## NaHS (space group I4/m), +2.4% (001) biaxial strain, out-of-plane dimension fixed
G0W0+BSE results
index of refraction n at a wavelength of 589 nm accounting for electron-hole attraction: 1.934

## Sr2SeI2 (space group P-3m1)
HSE06+BSE results
index of refraction n at a wavelength of 589 nm accounting for electron-hole attraction: 2.295

## AlN (space group Fm-3m), +1% biaxial strain in the (001) plane
HSE06+BSE results
index of refraction n at a wavelength of 589 nm accounting for electron-hole attraction: 2.400
expt.: unstrained AlN (phase not stated): refractive index 2.2 (visible light)

## SrTe (space group P6_3/mmc)
G0W0+BSE results
index of refraction n at a wavelength of 589 nm accounting for electron-hole attraction: 2.551
expt.: SrTe (Fm-3m): refractive index 2.408 (at 589 nm)